Computed values

HSE06 hybrid DFT gives Nb2CuSn (P4/mmm, No. 123) a lowest q = 0 optical phonon frequency ν_opt (minus sign if imaginary) of 133.2 1/cm. DFT (PBEsol) gives GdIr2Ga2 (I4/mmm, No. 139) (-1% axial strain in the [001] direction) a lowest q = 0 optical phonon frequency ν_opt (minus sign if imaginary) of 78.98 1/cm. SevenNet-0 (machine-learned potential) gives Mg3Zn2Ag3 (P-62m, No. 189) a lowest q = 0 optical phonon frequency ν_opt (minus sign if imaginary) of 56.86 1/cm. DFT (PBEsol) predicts that Al3AsSb2 (P3m1, No. 156) has a lowest q = 0 optical phonon frequency ν_opt (minus sign if imaginary) of 44.60 1/cm, an average lattice thermal conductivity at 300 K of 27.24 W/(m K), a lattice contribution to the c-axis thermal conductivity at 300 K of 24.24 W/(m K) and an isotopically pure lattice thermal conductivity κ_pure at 300 K, averaged over x, y and z of 27.66 W/(m K).